SiO2 (amorphous, surface OH: 4.1 nm⁻²), band of the antisymmetric Si-O stretch of OH bonded to Si (one mode per cell) at the reacting site before the step (O)2Hf(NEtMe)2* + H2O → (O)2Hf(NEtMe)(OH)* + HNEtMe (earlier: Hf(NEtMe)4 binds at O-H and loses NEtMe as HNEtMe, then the grafted group loses NEtMe as HNEtMe to another O-H), A_cell = 1.5 nm² by r2SCAN+rVV10 (remark: one small patch, and a learned potential made the glass) → average bond length for the stretching mode 1.607 Å, Cartesian harmonic force constant k coupling the two atoms along their bond 29.6 eV/Å², participation of the named motion in the band 64 %